Simulation summary

Q: What does r2SCAN meta-GGA give for Mo7Tc [P4/mmm]?
A: The net spin moment is 0.0 μB/atom.

Q: What does r2SCAN meta-GGA give for Ga5Lu3O12 garnet?
A: The net spin moment is 0.0 μB/atom.

Q: What does optB86b-vdW give for TlSe-type InGaTe2 [I4/mcm]?
A: The net spin moment is 0.0 μB/atom.

Q: What does r2SCAN meta-GGA give for BaSiP2 [C2/c]?
A: The net spin moment is 0.0 μB/atom.

Q: What does r2SCAN meta-GGA give for infinite-layer NiNdO2 (remark: 4f moments left out)?
A: The net spin moment is 0.0 μB/atom.

Q: What does r2SCAN meta-GGA give for CuCaGe [P-6m2]?
A: The net spin moment is 0.0 μB/atom.

Q: What does r2SCAN meta-GGA give for AlZn2AgO4 [I-42m]?
A: The net spin moment is 0.0 μB/atom.

Task: estimate the r²SCAN+rVV10 result for CdCrO4 [Cmcm].
Answer: net spin moment 0.0 μB/atom

Q: What does r²SCAN+rVV10 give for Sn4SeS3 [P-1]?
A: The net spin moment is 0.0 μB/atom.

Q: What does HSEsol give for chalcopyrite GaCuS2?
A: The net spin moment is 0.0 μB/atom.

Task: estimate the r2SCAN meta-GGA result for Mn2ErB6 [Immm] (remark: 4f moments left out).
Answer: net spin moment 0.0 μB/atom

Task: estimate the r2SCAN meta-GGA result for SrAu3Ga4 [P4/mmm].
Answer: net spin moment 0.0 μB/atom

Task: estimate the r2SCAN meta-GGA result for Pt3Fe13 [Pm-3m].
Answer: net spin moment 2.4 μB/atom

Task: estimate the r2SCAN meta-GGA result for LaCuTeS [P21/c].
Answer: net spin moment 0.0 μB/atom

Task: estimate the r2SCAN meta-GGA result for PdHo2RaO5 [P4/mbm] (remark: 4f moments left out).
Answer: net spin moment 0.0 μB/atom

Q: What does r²SCAN+rVV10 give for Pd4Sc3Ge4 [Immm]?
A: The net spin moment is 0.0 μB/atom.